Calculations on Fe8Ag (I4/mmm) (-2.4% biaxial strain in the (001) plane) with r²SCAN yield a net magnetic moment μ of 2.38 Bohr magnetons per atom.